Computed values

the reaction SiFI3* → SiI3* + F* on Si-terminated ZrSi2(021) (axes c < a < b) was studied in RPBE//rev-vdW-DF2 (remark: not checked against measurements), where its reaction energy (each species adsorbed separately) equals -0.58 eV.